CdZnMoWO<sub>8</sub> (P2, monoclinic) / DFT-PBEsol / ΔH<sub>mix</sub> relative to CdZnW<sub>2</sub>O<sub>8</sub> (P2) and CdZnMo<sub>2</sub>O<sub>8</sub> (P2) 2.631 meV atom⁻¹